DFT results

Within RPBE//r2SCAN+rVV10, the etch step (*O)SiF3 + HCl(g) + H2O(g) → *OH + H2O(g) + SiClF3(g) (HCl breaking the last Si-O back bond, with H2O as the proton's relay; once the site has reacted with 1 HF) on α-quartz SiO2(0001) with 9.7 geminal silanols per nm² (1.44 nm² cell) (remark: not checked against measurements; a better way to the gas may need less) is found to have an E(both gaseous products desorbed) − E(both adsorbed) of 0.23 eV.
A complex of Ga-site Si and Zn-site Mg (Si_Ga–Mg_Zn) in monoclinic IGZO (P2/m, monoclinic) (Ga and Zn ordered in rows, charge +1, C1 symmetry, local vibrational mode: the highest of 4, mainly a stretch of O-Si) was studied in RPBE at r2SCAN's lattice (remark: its lab check passed, but had no case like this), where its wave number within the harmonic approximation equals 896 cm⁻¹.
MoI2 adsorbed on Si-terminated hexagonal MoSi2(10-11) was studied in RPBE//rev-vdW-DF2 (remark: the same calculation in rev-vdW-DF2 missed its lab check), where its formation energy w.r.t. Mo(s) + HI(g) + H₂(g) equals -1.77 eV.
Within ωB97M-V/SMD//B3LYP-D4, the aqueous-phase H₃O⁺-promoted hydrolysis of the Si–O linkage in a Si(NH₂)(OH)₂-OSiH₃ cluster representing silicon oxynitride (3 further explicit waters, etchant at 1 mol/L, associative path) (remark: this method missed its lab check; probably overstates the barrier, as another protonated group would leave first) is found to have an electronic part (gas phase) of the Gibbs activation barrier at 25 °C of 33.8 kJ mol⁻¹, a continuum solvation contribution to the Gibbs energy of activation at 25 °C of -0.4 kJ mol⁻¹, a ΔZPVE term in ΔG‡ (25 °C) of -4.5 kJ mol⁻¹, a thermal enthalpy component of the free energy barrier at 25 °C of -1.7 kJ mol⁻¹ and an activation entropy term −TΔS‡ at 25 °C of 3.6 kJ mol⁻¹.
An O atom (bonded to 2 In and 1 Zn; 2.93 Å from the defect) at interstitial H (charge -1; as a hydroxyl; nearest metals Ga at 2.3 Å, Zn at 2.4 Å, Zn at 2.5 Å, Zn at 2.5 Å and In at 3.1 Å) in a-InGaZnO (In:Ga:Zn = 1:1:2) was studied in r2SCAN (remark: not checked against measurements; a learned potential made the glass; it may ionize in a larger cell; metals trap two of the electrons, and in HSE06 such forms are almost never as stable as charge +1; without the cell's charged background, about 0.2 eV higher per unit of positive charge; with the core hole its sign may differ), where its O 1s binding energy shift without final-state effects, relative to the O average in the defect-free film equals -0.07 eV and its change in the atom's initial-state O 1s binding energy on introducing the defect equals -0.12 eV.
the isolated neutral F–Os diatomic system (lowest electronic state found, relative to the separate atoms) was studied in scalar-relativistic r2SCAN (remark: not checked against measurements), where its two-body interaction energy at 0.2 Å separation equals 10635.0 eV, its two-body interaction energy at 0.25 Å separation equals 6546.1 eV, its two-body interaction energy at 0.3 Å separation equals 4217.5 eV, its two-body interaction energy at 0.35 Å separation equals 2803.4 eV, its two-body interaction energy at 0.4 Å separation equals 1936.0 eV and its two-body interaction energy at 0.45 Å separation equals 1378.9 eV.
Within transition-state theory on ωB97M-V//r2SCAN+rVV10, the ligand transfer F* + SOCl2 → Cl* + SOFCl, which hands Cl to a top Hf atom (originally bonded to 5 F and 3 O) on fluorinated monoclinic HfO2(-111), with 18.3 F per nm² (1.31 nm² cell) (remark: r2SCAN+rVV10 missed its lab check on barriers; a higher saddle may lie on the way; other bonds change too; the barrier may be largely the molecule's release from another site; the products lie above the transition state; the starting site has a lower form; the surface is metastable, as it has a lower form) is found to have a log10(rate/s⁻¹) per free site, from the gas at 1 Torr and 150 °C of -2.7, a log10(rate/s⁻¹) per free site, from the gas at 1 Torr and 250 °C of -2.1, a log10(rate/s⁻¹) per free site, from the gas at 1 Torr and 350 °C of -1.6, a log10 of the surface reaction rate constant in s⁻¹ at 150 °C, from the adsorbed state of 0.5, a log10 of the surface reaction rate constant in s⁻¹ at 250 °C, from the adsorbed state of 2.9 and a log10 of the surface reaction rate constant in s⁻¹ at 350 °C, from the adsorbed state of 4.5.
Within LC-ωPBE-D3(BJ)/SMD//B3LYP-D4, the aqueous cleavage of the Si-N bond of SiF3-NHSiH3 (a cluster model of silicon nitride) by acid hydrolysis with H3O⁺ (3 further explicit waters, etchant at 1 mol/L, associative path) (remark: this method missed its lab check; probably too high, as the hydronium must stay beside the bond; ωB97M-V's Si-N barriers are far below those from measured etch rates) is found to have an effective activation Gibbs energy at 25 °C (maximum rise above the lowest preceding minimum, reactants included) of 55.9 kJ mol⁻¹ and a log10 of the Eyring rate constant per bond (s⁻¹) at 25 °C and 1 M etchant of 3.0.
An N atom (in C11H24HfN3, which has no bond to the surface; bonded to H, 2 C and Hf) of reacted HfCp(NMe2)3 (turned into C11H24HfN3 (with H from the slab, with no bond to the surface)) on H/Ru(0001) (1 ML, fcc hollow) (coverage 0.99 per nm²) was studied in r2SCAN ΔSCF on r2SCAN+rVV10 geometries (remark: its lab check passed, but had no case like this; other products may be lower; the hole is probably overscreened in this small cell; a charge-transfer final state, so the main line may lie higher), where its E_B(N 1s) (E_F = 0, calibrated to one experimental line) equals 400.90 eV.
Within optB88-vdW//r2SCAN+rVV10, the reaction [C4H4N]* + MoCl5 → Cl* + [C4H4N]MoCl4 at a full inhibitor layer of pyrrole (bound by pyrrole + OH* → C4H4N* + H2O; 2.7 per nm²) on amorphous Al2O3 with 7.2 OH per nm² (1.11 nm² cell) (remark: not checked against measurements; one patch of a glass that a learned potential made; the slab has a lower form) is found to have an energy change of reaction from isolated reactants to adsorbed products of -0.04 eV and a net reaction energy with reactants and products at infinite separation of 0.38 eV.
Within harmonic transition-state theory on r2SCAN+rVV10//rev-vdW-DF2, the reaction Co(Cp)* → Co* + (Cp)* on Co/Si-terminated CoSi2(110) (remark: the same calculation in rev-vdW-DF2 missed its lab check on barriers) is found to have a decadic logarithm of the forward rate coefficient in s⁻¹ at 200 °C of 9.5, a decadic logarithm of the forward rate coefficient in s⁻¹ at 300 °C of 10.3, a decadic logarithm of the forward rate coefficient in s⁻¹ at 400 °C of 10.9 and a log10(k_rev/s⁻¹) at 300 °C, per site at unit coverages of 7.2.
Within rev-vdW-DF2, R-stacked bilayer WS₂ halfway between the AbA BcB and AbA CaC stackings (sites lettered from the bottom, anions in capitals, doped by two symmetric gates, carriers at 300 K, atoms held fixed) (remark: not checked against measurements) is found to have an electronic free-energy difference ΔF from the AbA BcB configuration at 3×10¹³ holes/cm² of 16.28 meV per unit cell, an electronic free-energy difference ΔF from the AbA BcB configuration at 1×10¹³ holes/cm² of 15.72 meV per unit cell, an electronic free-energy difference ΔF from the AbA BcB configuration at 0.3×10¹³ holes/cm² of 15.46 meV per unit cell, an electronic free energy relative to AbA BcB stacking with no carriers of 15.34 meV per unit cell, a F_elec w.r.t. AbA BcB stacking at a 2D electron density of 0.3×10¹³ cm⁻² of 15.34 meV per unit cell and a F_elec w.r.t. AbA BcB stacking at a 2D electron density of 1×10¹³ cm⁻² of 15.34 meV per unit cell.
Within r2SCAN, the Σ11 (77-1)/(-5-57)[1-10] asymmetric tilt grain boundary in diamond-cubic C (remark: from thin grains and few k-points, so it can be tenths of an eV off; the two grains' band edges are offset, which narrows the gap; a lower structure may exist) is found to have a highest occupied level vs. bulk VBM of -0.31 eV and a lowest empty level relative to the bottom of the bulk conduction band of -0.36 eV.
Within RPBE//r2SCAN+rVV10, the reaction SiH2* → Si* + H2(g) (elimination from an adsorbed fragment; the group's H leaves with one of its own H atoms) bridging the two atoms of one dimer (Si and Si) on otherwise hydrogen-covered silicon (001)-(2×1) surface (2.36 nm² cell) (remark: not checked against measurements; a higher saddle may lie on the way) is found to have an energy barrier of 1.84 eV and an E_b,rev from an intermediate state of 1.20 eV.
CH₃* + O* → CH₂* + OH* on Mo(111) was studied in optB88-vdW//rev-vdW-DF2 (remark: not checked against measurements), where its ΔE_r (each adsorbed species calculated separately) equals 0.54 eV.
Within harmonic transition-state theory on optB88-vdW//rev-vdW-DF2, surface decomposition of SiHF₂* to SiHF* + F* on the Si termination of tetragonal-phase WSi₂(112) (remark: the same calculation in rev-vdW-DF2 missed its lab check on barriers; the surface itself rearranges; no saddle, as the path falls straight to the products) is found to have a decadic logarithm of the forward rate coefficient in s⁻¹ at 200 °C of 7.9, a decadic logarithm of the forward rate coefficient in s⁻¹ at 300 °C of 8.6, a decadic logarithm of the forward rate coefficient in s⁻¹ at 400 °C of 9.0 and a log10(k_rev/s⁻¹) at 300 °C, per site at unit coverages of 7.3.
A Ga atom (bonded to 4 O; 3.66 Å from the defect) at an O vacancy (charge 0; the missing O was bonded to 3 Ga; nearest metals Ga at 1.4 Å, Ga at 1.6 Å, Ga at 2.1 Å, Ga at 3.0 Å and Ga at 3.4 Å) in amorphous Ga₂O₃ (a-Ga₂O₃) was studied in r2SCAN (remark: not checked against measurements; a learned potential made the glass; with the core hole its sign may differ), where its Ga 1s binding energy shift without final-state effects, relative to the Ga average in the defect-free film equals 0.24 eV and its change in the atom's initial-state Ga 1s binding energy on introducing the defect equals -0.03 eV.
Within PBEsol, rutile-phase TiO₂ with 1 substitutional Si on the Ti sublattice per 8-formula-unit supercell ((101) film clamped to the lattice of MoO2, space group P1, the ideal rutile cell's axes) (remark: not checked against measurements; undoped rutile TiO2 comes out much too soft; includes local shifts around the defects) is found to have an average polar displacement of Ti along a of 0.022 Å, a mean Ti polar displacement along the b axis of 0.009 Å and an average polar displacement of Ti along c of 0.005 Å.
Within r2SCAN + SOC, CrB-type AlZr (Cmcm, orthorhombic) (r2SCAN structure, axes a < c < b) is found to have a resistivity–mean free path product for transport along a, constant-λ approximation of 7.30 ×10⁻¹⁶ Ω m², a ρ₀λ product along b (constant mean free path approximation) of 22.3 ×10⁻¹⁶ Ω m², a (ρ₀λ)_c, constant mean free path of 21.0 ×10⁻¹⁶ Ω m² and a ρλ product (constant mean free path, from the direction-averaged conductivity) of 13.1 ×10⁻¹⁶ Ω m².
Mg dopant on the Ga sublattice at the (213̄0)-plane 180° domain wall in wurtzite GaN (an IDB* with a kink every 2½ cells, whose step moves those kinks, charge -1, one defect per 87 Å² of wall) was studied in HSE06 on r2SCAN+rVV10 geometries (remark: not checked against measurements), where its ΔE‡ for motion of the undefected domain wall, same area of wall equals 1.137 eV.
The (112̄0) prismatic stacking fault in hexagonal silicon carbide (P6₃mc, hexagonal) (with a shift of 1/2[1-101]) was studied in PBEsol on r2SCAN geometries (remark: not checked against measurements), where its planar fault energy equals 1358 mJ/m².
In-site Mn (Mn_In) in indium(III) phosphide was studied in DD-RSH-CAM (remark: this method missed its lab check), where its most positive stable charge equals 0.00 e and its lowest stable net charge equals -1 e.